* amorphous gallium zinc oxide with an atomic Ga:Zn ratio of 1:5, Zn atom (bonded to 4 O; 2.59 Å from the defect) at an O vacancy with one H 2.1 Å away (charge -1; as H on metal; the missing O was bonded to 1 Ga and 2 Zn; the metals nearest to the vacant site are Ga at 1.4 Å, Zn at 1.7 Å, Zn at 1.7 Å, Zn at 2.9 Å and Ga at 3.2 Å): LAK on r2SCAN geometries (remark: such values missed their lab check; a learned potential made the glass; metals trap two of the electrons, and in HSE06 such forms are almost never as stable as charge +1) ⁶⁷Zn quadrupolar coupling constant C_Q -17.2 MHz
* hydroxylated α-quartz SiO2(0001) surface with a geminal silanol density of 9.7 OH/nm², etch step (*O)2Si(OH)2 + HF(g) + MeOH(g) → (*O)2SiF(OH) + CH3OH(g) + H2O(g) (HF replacing OH, with MeOH as the proton's relay), 1.44 nm^2 surface supercell: transition-state theory on r2SCAN+rVV10 (remark: this method missed its lab check on barriers; the products lie above the transition state) log10 k_ads→TS (s⁻¹) at 25 °C, adsorbed state as reactant 0.9, log10 k_ads→TS (s⁻¹) at 250 °C, adsorbed state as reactant 5.8, log10 k_ads→TS (s⁻¹) at 600 °C, adsorbed state as reactant 8.4
* 4H-carborundum, defect pair of a Mg dopant on a Si site and a vanadium dopant on a Si site, 4H polytype, charge +1, spin 1, on the hexagonal site of Si and the quasi-cubic site of Si, about Cs symmetry, nucleus: Mg with 4 C at 2.09 to 2.16 Å, part of the defect, 2.12 Å from the atom with the most spin: HSE06 (remark: the isotropic part lacks core polarization) ²⁵Mg isotropic hyperfine coupling constant 11.1 MHz, ²⁵Mg axial hyperfine parameter b (A∥ = a + 2b) 1.74 MHz
* bare In0.5Ga0.5As(110), F atom (bonded to C; one of 6 alike) of intact adsorbed hexafluoroacetylacetone (enol), coverage 0.69 per nm²: r2SCAN+rVV10 (remark: the alloy is an ordered stand-in) bond length d(F-C) 1.34 Å, height h above the top non-H atom of the adsorbate-free slab 3.0 Å
* amorphous indium zinc oxide with an atomic In:Zn ratio of 5:1, O atom (neighbours In at 2.10 Å (which has 5 O), In at 2.11 Å (6 O), In at 2.19 Å (6 O); 2.38 Å from the defect) at interstitial H (charge -1; as H on metal; nearest metals In at 1.8 Å, In at 2.1 Å, In at 2.8 Å, In at 3.1 Å and In at 3.2 Å): HSE06 ΔSCF on r2SCAN geometries (remark: not checked against measurements; a learned potential made the glass; usually not the lowest form at this charge; without the cell's charged background, about 0.2 eV higher per unit of positive charge) oxygen 1s core-level binding energy minus its mean value in the film without defects -1.03 eV
* ordered Ga0.875Al0.125As (space group F-43m), Cr dopant on a Ga site (Cr_Ga), alloy with ordered site occupancy, 4a crystallographic site with 4 adjacent arsenic atoms, 2.46 Å away on average, μi set to the energy per atom of each pure element: HSE06 (remark: a hybrid suits this metal reservoir poorly; not checked against measurements) defect formation energy with EF halfway between the VBM and CBM 1.50 eV, defect charge state q (EF at midgap) -1 e, defect formation energy at the valence band maximum (q = +1) 1.41 eV, defect formation energy at the valence band maximum (q = 0) 1.57 eV, defect formation energy at the valence band maximum (q = -1) 2.24 eV
* single Ag atom adsorbed on Si(111) with a monolayer of Cl (one atop each top-layer Si atom): transition-state theory on HSE06//r2SCAN+rVV10 with r2SCAN+rVV10's prefactor (remark: the same calculation in r2SCAN+rVV10 missed its lab check on barriers; the program warned about an electronic state; only a scale, as the barrier is under 3 kT) surface-diffusion hop rate per path, lowest-barrier direction, 400 °C 1.4e+11 s⁻¹
* bare amorphous InGaZnO4, one impact of a neutral 35 eV Ar atom, normal incidence, impact line 0.86 Å from an O atom 2.0 Å below the top and 1.02 Å from a Zn atom 2.0 Å below the top, slab at 0 K: r2SCAN (remark: not checked against measurements; one trajectory, not a mean; a learned potential made the glass) net energy change of the relaxed slab plus any departed species at rest, relative to the pristine slab and the free projectile 2.82 eV
* the intermediate in the aqueous cleavage of the In-O bond of In(OH)2(H2O)-OIn(OH)2(H2O) (a cluster model of In2O3) by HCl, 3 further explicit waters, etchant at 1 mol/L, its parts already together, a path on which the metal first binds the new group; at this point: with the bond whole and a new group other than water on the metal: B3LYP-D4/C-PCM entering group–reaction centre–leaving group bond angle 173 deg
* rearranged form of amorphous Al2O3 with F, one impact of a neutral 15 eV Ar atom, incident along the normal, aimed at a point 0.1 Å from the highest atom, which is F, on a line that passes 0.07 Å from F 1.3 Å above the top and 0.98 Å from Al at the top, slab at 0 K: r2SCAN molecular dynamics (remark: one trajectory, not a mean; a learned potential made the glass) maximum depth d_max of Ar below the topmost host atom (negative above it) -0.76 Å, projectile–Al distance of closest approach 2.88 Å, projectile–F distance of closest approach 1.68 Å, projectile–O distance of closest approach 2.68 Å
* cubic diamond (carbon), Al-C pair (Al_C–C_i), charge -2, spin 1/2, about Cs symmetry, nucleus: Al with 5 C at 1.80 to 2.04 Å, part of the defect, 2.4 Å from the atom with the most spin: r2SCAN on HSE06 geometries aluminum-27 nuclear quadrupole coupling eQV_zz/h -8.04 MHz, local spin population from Voronoi analysis 0.003 electrons
* hydroxylated monoclinic HfO2(-111) with terminal and bridging OH densities of 2.3 and 2.3 nm⁻² respectively, band of the antisymmetric C-F stretch of CF bonded to C and two F (the lower in wavenumber of 2 such; one mode per cell) at the reacting site after the step OH* + CF3COOH → O2CCF3* + H2O, supercell cross-section 1.3 nm²: rev-vdW-DF2 (remark: the product may have lower forms) mean length of the bonds involved in the stretch 1.360 Å